formula & symmetry & case & theory & result \\
\hline
Ti2FeIr2CuGa2 & I-4 & - & PBEsol & calculated energy band gap 0.00 eV \\
Hg$_3$S$_2$Se$_2$Zn & P3m1, #156 & -0.5% uniaxial strain along [1-100] & PBEsol & cell volume per atom 25.4 Å³/atom \\